Calculated properties

CrPdFe2Ni2 (Imm2) by HSE06 hybrid DFT (remark: not the ground state; doubtful: the cell and its end members may not have kept one structure) -> energy relative to the composition-weighted average of CrPdNi4 and CrPdFe4 in their F-43m forms -145.8 meV per atom